Within r2SCAN meta-GGA, Ba2NiRuGa6 (R-3m) is found to have an interband ε2 averaged over 800–2500 nm of 37.

Sc3Ga3Al2 (Cmcm) was studied in r2SCAN meta-GGA, where its interband ε2 averaged over 800–2500 nm equals 39.

Within r2SCAN meta-GGA, Sc2TiRh5B2 (P4/mbm) is found to have an interband ε2 averaged over 800–2500 nm of 33.

PdCu5Au6 (Immm) was studied in r2SCAN meta-GGA, where its interband ε2 averaged over 800–2500 nm equals 15.

Sr2ZnIn3 (Cm) was studied in r2SCAN meta-GGA, where its interband ε2 averaged over 800–2500 nm equals 23.

CaPd4As3 (P4/mmm) was studied in r2SCAN meta-GGA, where its interband ε2 averaged over 800–2500 nm equals 23.

Within r2SCAN meta-GGA, YZrCu4Si4 (P4/mmm) is found to have an interband ε2 averaged over 800–2500 nm of 30.

NiPd3Ge4 (Pm) was studied in r2SCAN meta-GGA, where its interband ε2 averaged over 800–2500 nm equals 30.

Within r2SCAN meta-GGA, LaAuAl (Pnma) is found to have an interband ε2 averaged over 800–2500 nm of 33.

Within r2SCAN meta-GGA, Eu2AuGe3 (Fmmm) is found to have an interband ε2 averaged over 800–2500 nm of 23.

Mg4Rh2PdAg (R-3m) was studied in r2SCAN meta-GGA, where its interband ε2 averaged over 800–2500 nm equals 29.

Within r2SCAN meta-GGA, Ag7Al2 (P-3m1) is found to have an interband ε2 averaged over 800–2500 nm of 9.6.

Within r2SCAN meta-GGA, Y2Pt8P (Amm2) is found to have an interband ε2 averaged over 800–2500 nm of 46.

Within r2SCAN meta-GGA, Y2Pt9Sb (P4/mmm) is found to have an interband ε2 averaged over 800–2500 nm of 32.

Within r2SCAN meta-GGA, Pd15Sn4Bi (P4/mmm) is found to have an interband ε2 averaged over 800–2500 nm of 47.

Within r2SCAN meta-GGA, D019 Fe3Ge (P63/mmc) is found to have an interband ε2 averaged over 800–2500 nm of 33.

Within r2SCAN+rVV10, SnSbP (Cm) is found to have an interband ε2 averaged over 800–2500 nm of 35.

FePd4Cu5 (P4/mmm) was studied in r2SCAN meta-GGA, where its interband ε2 averaged over 800–2500 nm equals 40.

Within r2SCAN meta-GGA, CoPt4Cu2 (Cmmm) is found to have an interband ε2 averaged over 800–2500 nm of 60.

Y2ZrSb3 (I4/mmm) was studied in r2SCAN+rVV10, where its interband ε2 averaged over 800–2500 nm equals 10.

Zr5As2Te4 (R-3m) was studied in r2SCAN+rVV10, where its interband ε2 averaged over 800–2500 nm equals 30.

ordered TiIn0.2Ga0.8 (P4/mmm) was studied in r2SCAN meta-GGA, where its interband ε2 averaged over 800–2500 nm equals 23.

TiPd2 (Immm) was studied in r2SCAN meta-GGA, where its interband ε2 averaged over 800–2500 nm equals 22.

Within r2SCAN meta-GGA, LaCoN (P42/mmc) is found to have an interband ε2 averaged over 800–2500 nm of 24.